formula	symmetry	case	measured	method	remark	computed band gap [eV]
molybdenum ditelluride (MoTe2)	-	two-dimensional crystal, bilayer, 180° twist, Te on top of Mo	-	LDA	-	0.82
Nb2TiCN2	Pm, no. 6	-	-	r²SCAN	-	0.00
Ti4GaSn	P-6m2, no. 187	superlattice with a 1 + 1 repeat	-	RPBE	-	0.00
HfNbVTiSi8	Cm	1 + 1 superlattice	-	PBEsol	-	0.00
BaSrHfSnO6	R-3m, no. 166	superlattice with a 2 + 2 repeat	-	PBE	-	2.74
ZrSSe	-	two-dimensional crystal, two monolayers stacked with a 180° twist, sulfur above sulfur	-	r2SCAN+rVV10	-	1.01
PbGeC2	P63mc, no. 186	-	-	PBE	doubtful: the gap is so narrow that the bands may be crossed or inverted	0.08
SnGeTeSe	Pm	-	-	HSE06	-	0.49
MoGeSi	Cmcm, no. 63	-	-	PBE	-	0.00
MnFe6Co	Amm2	-	-	LDA	-	0.00
Zn2SeTe	P-4m2, no. 115	-	ZnSe0.5Te0.5 (alloy, F-43m): band gap = 2.12 eV	B3LYP	-	2.25
SrBaHf2O6	P4/mmm	-	-	optB86b-vdW	-	3.71